Computed values

Crystal & System & Method & Remark & Strain perpendicular to the (0001) plane [%] \\
\hline
grattarolaite (Fe₃PO₇) & -2.25% (0001) biaxial strain & PBEsol & not the ground state & 2.278 \\